DFT results

We ran r2SCAN meta-GGA on tetragonal Ag3Cr in I4/mmm, No. 139 and found that its near-Fermi-level density of states (DOS, window half-width ≈ 0.4 eV) is 0.287 states/eV per atom, its G_VRH is 35.59 GPa, its E_VRH is 95.31 GPa, its largest local magnetic moment (spin contribution) is 4.077 Bohr magnetons, its isotropic Poisson ratio (VRH) is 0.339 and its v_L (polycrystal) is 3.996 km s⁻¹.

When orthorhombic C2Cr3 in Pnma, No. 62 is calculated with HSE06 hybrid DFT, the near-Fermi-level density of states (DOS, window half-width ≈ 0.4 eV) is 0.381 states/eV per atom.